{"compound": "α-cristobalite SiO2(101) with 4.9 single silanols per nm²", "system": "reaction O-[C3H9Si]* + Ru(EtCp)2 → O-Ru(EtCp)* + [C3H9Si]EtCp (Ru(EtCp)2 = bis(ethylcyclopentadienyl)ruthenium) at a full inhibitor layer of (dimethylamino)trimethylsilane (bound by SiMe3(NMe2) + H* → SiC3H9* + C2H7N; 2.5 per nm²), 1.63 nm² cell, gas at 10 Pa", "method": "transition-state theory on ωB97M-V//r2SCAN+rVV10", "remark": "not checked against measurements; from a constrained structure, not a true saddle; with estimated vibrations", "decadic logarithm of the rate coefficient in s⁻¹ for reaction out of the adsorbed state at 250 °C": -39.9}
{"compound": "β-Si3N4(0001) with 6.0 OH/nm² and 6.0 NH/nm²", "system": "reaction N-H* + HfCl4 → N-HfCl3* + HCl, 1.50 nm² cell, gas at 10 Pa", "method": "transition-state theory on optB88-vdW//r2SCAN+rVV10", "remark": "r2SCAN+rVV10 missed its lab check on sticking probabilities; a higher saddle may lie on the way; a lower path may exist; includes a surface proton's move; other bonds change too; the slab has a lower form; with estimated vibrations", "decadic logarithm of the rate coefficient in s⁻¹ for reaction out of the adsorbed state at 250 °C": -12.0}
{"compound": "bare Ru(0001)", "system": "reaction [CH3O3S]* + HfCp(NMe2)3 → NMe2* + [CH3O3S]Hf(C5H5)(NMe2)2* (HfCp(NMe2)3 = (cyclopentadienyl)tris(dimethylamido)hafnium) at a full inhibitor layer of methanesulfonic acid (bound by MeSO3H → CH3SO3* + ½ H2; 5.7 per nm²), 1.57 nm² cell, gas at 10 Pa", "method": "transition-state theory on rev-vdW-DF2//r2SCAN+rVV10", "remark": "not checked against measurements; from a constrained structure, not a true saddle; its electronic state is in doubt; with estimated vibrations", "decadic logarithm of the rate coefficient in s⁻¹ for reaction out of the adsorbed state at 250 °C": -54.6}
{"compound": "amorphous Al2O3 with 7.2 OH per nm²", "system": "reaction RuCp2 → Ru(C5H5)* + C5H5* (RuCp2 = bis(cyclopentadienyl)ruthenium), 1.11 nm² cell, gas at 10 Pa", "method": "transition-state theory on rev-vdW-DF2//r2SCAN+rVV10", "remark": "this method missed its lab check on sticking probabilities; a higher saddle may lie on the way; one patch of a glass that a learned potential made; the saddle covers only part of the step; the saddle may be that of another motion; the slab has a lower form; with estimated vibrations", "decadic logarithm of the rate coefficient in s⁻¹ for reaction out of the adsorbed state at 250 °C": -19.7}
{"compound": "amorphous HfO2 with 6.7×10¹⁴ OH/cm²", "system": "reaction O-H* + HfCl4 → O-HfCl3* + HCl at a full inhibitor layer of ethanol (bound by EtOH + OH* → C2H5O* + H2O; 5.9 per nm²), less one molecule per cell,, 1.19 nm² cell, gas at 10 Pa", "method": "transition-state theory on rev-vdW-DF2//r2SCAN+rVV10", "remark": "not checked against measurements; one patch of a glass that a learned potential made; with estimated vibrations", "decadic logarithm of the rate coefficient in s⁻¹ for reaction out of the adsorbed state at 250 °C": 1.2}
{"compound": "clean tungsten (110) surface", "system": "reaction HfCp(NMe2)3 → Hf(C5H5)(NMe2)2* + NMe2* (HfCp(NMe2)3 = (cyclopentadienyl)tris(dimethylamido)hafnium) at a full inhibitor layer of 1-hexyne (bound by BuCCH → C6H9* + ½ H2; 5.4 per nm²), less one molecule per cell,, 1.48 nm² cell, gas at 10 Pa", "method": "transition-state theory on optB88-vdW//r2SCAN+rVV10", "remark": "not checked against measurements; from a constrained structure, not a true saddle; with estimated vibrations", "decadic logarithm of the rate coefficient in s⁻¹ for reaction out of the adsorbed state at 250 °C": -49.6}